Simulation summary

## wurtzite GaN, lithium incorporated on the gallium sublattice, charge -1, spin 1/2, about C3v symmetry, nucleus: Ga with 4 N at 1.95 to 1.96 Å, 2.97 Å from the atom with the most spin
r²SCAN on HSE06 geometries results
remark: the isotropic part lacks core polarization; in a test radical the isotropic part was over 25% off the all-electron value
isotropic hf interaction constant a of ⁶⁹Ga: -6.22 MHz
⁶⁹Ga anisotropic hyperfine parameter b (A∥ = a + 2b): 0.25 MHz